{"formula": "AlMoO4", "sg": "Cmmm", "xc": "r²SCAN+U", "elastic constant (C11) [GPa]": 624, "elastic constant (C12) [GPa]": 49.6, "elastic constant (C13) [GPa]": 103, "elastic constant (C22) [GPa]": 445, "elastic constant (C23) [GPa]": 235, "elastic constant (C33) [GPa]": 369}
{"formula": "Sn2In6Ba", "sg": "P4/mmm, tetragonal", "xc": "DFT-r2SCAN", "elastic constant (C11) [GPa]": 39.8, "elastic constant (C12) [GPa]": 36.1, "elastic constant (C13) [GPa]": 34.6, "elastic constant (C33) [GPa]": 47.5, "elastic constant (C44) [GPa]": 5.9, "elastic constant (C66) [GPa]": 10.5}
{"formula": "AgMg2Sc", "sg": "Cmcm, orthorhombic", "xc": "DFT-r2SCAN", "elastic constant (C11) [GPa]": 64.0, "elastic constant (C12) [GPa]": 46.6, "elastic constant (C13) [GPa]": 57.7, "elastic constant (C22) [GPa]": 91.8, "elastic constant (C23) [GPa]": 46.2, "elastic constant (C33) [GPa]": 79.1}
{"formula": "RhGeF6", "sg": "P-1, triclinic", "xc": "DFT-r2SCAN", "elastic constant (C24) [GPa]": -13.8, "elastic constant (C25) [GPa]": 13.8, "elastic constant (C26) [GPa]": -2.3, "elastic constant (C34) [GPa]": 13.8, "elastic constant (C35) [GPa]": -7.4, "elastic constant (C36) [GPa]": -3.3}
{"formula": "BiMnF5", "sg": "C2/c", "xc": "r²SCAN+U", "remark": "elastically unstable", "elastic constant (C44) [GPa]": 29.7, "elastic constant (C55) [GPa]": 42.1, "elastic constant (C66) [GPa]": -0.8, "elastic constant (C15) [GPa]": 5.6, "elastic constant (C25) [GPa]": -7.9, "elastic constant (C35) [GPa]": -5.3}
{"formula": "PdNi3Zr3As4", "sg": "Pm, monoclinic", "xc": "DFT-r2SCAN", "elastic constant (C44) [GPa]": 74.1, "elastic constant (C55) [GPa]": 57.4, "elastic constant (C66) [GPa]": 74.4, "elastic constant (C15) [GPa]": 0.1, "elastic constant (C25) [GPa]": 0.4, "elastic constant (C35) [GPa]": -17.6}
{"formula": "LiAl2O6H6Cl", "sg": "P6_3/mcm, hexagonal", "xc": "r²SCAN+rVV10", "elastic constant (C11) [GPa]": 145, "elastic constant (C12) [GPa]": 38.0, "elastic constant (C13) [GPa]": 19.8, "elastic constant (C33) [GPa]": 66.7, "elastic constant (C44) [GPa]": 10.2}
{"formula": "Ga7Ni5Sc", "sg": "Imm2, orthorhombic", "xc": "DFT-r2SCAN", "elastic constant (C11) [GPa]": 223, "elastic constant (C12) [GPa]": 96.8, "elastic constant (C13) [GPa]": 87.4, "elastic constant (C22) [GPa]": 238, "elastic constant (C23) [GPa]": 84.8, "elastic constant (C33) [GPa]": 285}